Simulation summary

With r2SCAN, we obtain for the neutral H vacancy (V_{H}) in cubic perovskite rubidium magnesium hydride (40-atom supercell) a net magnetic moment of the simulation cell (spin only) of 1 μ_B and a largest single-site spin moment (m_max) of 0.035 μ_B.
Calculations on the (10-10) surface of delta′-NbN [P63/mmc] (5.0 Å film) with PBEsol yield an E_surf of 2.3 J m⁻².
Calculations on orthorhombic SnMoO5 [Pmc2_1] with PBEsol yield a formation energy of -1.6 eV per atom.
With PBEsol, we obtain for the neutral Al vacancy (V_{Al}) (site 1 of 3) in monoclinic ordered In0.5Al1.5O3 [Cm] (30-atom supercell) an average nearest-neighbor outward relaxation at the defect site of 0.210 angstrom and a maximum host-atom displacement of 0.342 angstrom.
Calculations on the (110) tetragonal CuAl surface [P4/mmm] (6.2 Å thin film) with PET-OMat-S (machine-learned potential) yield an E_surf of 1.2 J m⁻².
Calculations on the (10-10) surface of wurtzite AlP [P63mc] (16.8 Å film) with MS2 (remark: doubtful: it includes the strain energy of another functional's geometry) yield an E_surf of 0.9 J m⁻².
With HSE06, we obtain for Ge [P43212] (remark: doubtful: the step to a band edge, which was taken from another method's bands, may not hold here) a calculated Eg of 0.7 eV.
With PBE, we obtain for the (11-20) 2H-copper scandium oxide surface (6.4 Å thin film) an ionisation energy of 4.3 eV.
Calculations on a Sb atom occupying a W lattice site (Sb_{W}) (site 1 of 3) in monoclinic W3MoSe7Te [Cm] (substituted fraction x = 1/6) with rVV10 yield an energy of substitution of 3.6 eV.
With PBE, we obtain for the (100) surface of SnGeO4 [Cmmm] (12.9 Å film) (remark: doubtful: it includes the strain energy of another functional's geometry) an E_surf of 1.0 J m⁻².
With PBE, we obtain for a Cu atom occupying a Ca lattice site (Cu_{Ca}) in rhombohedral Li3CaMnN3 [R-3] (substituted fraction x = 1/4) a lattice parameter a of 5.701 angstrom, a unit-cell parameter c of 18.65 angstrom, an average distance from the impurity site to the 6 nearest atoms of 2.209 angstrom and a ΔV/V (per-atom volumes) of 0.113 %.
With PBEsol, we obtain for a N atom occupying an O lattice site (N_{O}) (site 2 of 2) in tetragonal Sr2Co2O5 [P4/mmm] (N doping level: 10%) a lattice parameter a of 5.425 angstrom, a unit-cell parameter c of 3.660 angstrom, an average distance from the impurity site to the 2 nearest atoms of 1.761 angstrom and a ΔV/V (per-atom volumes) of 0.225 %.
Experimentally, Ti (P63/mmc) has a mean surface energy of 1.7 J/m². With PET-OMat-S (machine-learned potential), we obtain for the (0001) alpha-titanium surface (11.5 Å thin film) an E_surf of 1.7 J m⁻².
Calculations on a Ge atom occupying a Bi lattice site (Ge_{Bi}) in tetragonal NdBi2O4Br [P4/mmm] (substituted fraction x = 1/8) with r2SCAN yield a density of states within about 0.4 eV of the Fermi energy of 0.414 states/eV per atom, a spin polarisation near the Fermi level of 95.40 %, a net magnetic moment of the simulation cell (spin only) of 11 μ_B and a largest single-site spin moment (m_max) of 2.551 μ_B.
Calculations on the (001) orthorhombic calcium magnesium silicide surface [Pnma] (12.4 Å thin film) with PBE (remark: doubtful: it includes the strain energy of another functional's geometry) yield an E_surf of 0.9 J m⁻².
With PBE, we obtain for the neutral Bi vacancy (V_{Bi}) in Laves phase KBi2 (24-atom supercell) (remark: doubtful: the k-mesh, or the interpolation on it, may be too coarse) a density of states within about 0.4 eV of the Fermi energy of 0.317 states/eV per atom.
With PBE, we obtain for tetragonal NaLaHfZrO6 [I-4] a volume per atom of 14 A^3/atom.
Calculations on trigonal ordered W0.5Mo0.5N [P3m1] with PBEsol yield a lattice parameter a of 2.832 angstrom and a unit-cell parameter c of 11.40 angstrom.
With r2SCAN, we obtain for a nanosheet of SnGeSb4Te8 an ionisation energy of 4.7 eV.
With PBEsol, we obtain for the (001) orthorhombic CrGeTe2 surface [Pnnm] (6.1 Å thin film) an E_surf of 0.6 J m⁻².
Calculations on neutral H in an interstitial position (H_{i}) in alpha-iron (32-atom supercell) with r2SCAN yield a density of states within about 0.4 eV of the Fermi energy of 0.725 states/eV per atom, a spin polarisation near the Fermi level of -62.27 %, a net magnetic moment of the simulation cell (spin only) of 84 μ_B and a largest single-site spin moment (m_max) of 2.723 μ_B.
With PBEsol, we obtain for a Nb atom occupying a Ti lattice site (Nb_{Ti}) in monoclinic Hf2ZrTiN4 [P2/m] (substituted fraction x = 1/4) a density of states within about 0.4 eV of the Fermi energy of 0.373 states/eV per atom.
Calculations on monoclinic ordered Sc0.6In0.4N [C2/m] with MACE-MPA-0+D3(BJ) (machine-learned potential) yield a K0 of 190 GPa.
With PBE+D3(BJ), we obtain for S substituting for Te in SbScSe2Te [R3m] (1 in 7) a calculated largest energy gap near the Fermi level of 0.560 eV and a calculated gap between the highest occupied and lowest unoccupied levels of 0.560 eV.